According to optPBE-vdW, K3Ba6BiSb2O3 (C2/m, #12) (remark: doubtful: it includes the strain energy of another functional's geometry) has a formation energy of -1.64 eV atom⁻¹.